Sc$_{2}$MgPt (space group No. 123) by r2SCAN meta-GGA => permittivity at 633 nm (ε1) -5.0, permittivity at 633 nm (ε2) 13
Sr$_{3}$Sc$_{2}$Bi$_{4}$ (space group No. 12) by r²SCAN+rVV10 => hole mass (along b) 0.88 m_e, hole mass (normal to the bc plane) 1.5 m_e, hole mass (along c) 2.6 m_e